When Ru₄CoPtNi₂ intermetallic (#123) is calculated with WC, the density of states within about 0.2 eV of the Fermi level is 1.371 states/eV per atom, the spin polarisation near the Fermi level is -7.26 % and the largest spin moment on one atom is 1.255 μB.
When FeCo7 (P4/mmm) (-1.5% uniaxial strain along [100], other dimensions held) is calculated with PBEsol, the density of states within about 0.2 eV of the Fermi level is 1.117 states/eV per atom, the spin polarisation near the Fermi level is -61.57 %, the largest spin moment on one atom is 2.506 μB, the energy relative to the unstrained cell is 2.593 meV/atom and the uniaxial stress, positive in tension is -4.795 GPa.
When Fe₂Co₃Au₃ intermetallic (#47) (at 4 GPa) is calculated with PW91, the density of states within about 0.2 eV of the Fermi level is 0.801 states/eV per atom, the spin polarisation near the Fermi level is -65.02 % and the largest spin moment on one atom is 2.992 μB.
We ran PBEsol on tantalum germanide (TaGe) (#194) and found that its density of states within about 0.2 eV of the Fermi level is 0.808 states/eV per atom and its mean Fermi velocity is 4.230 10⁵ m/s.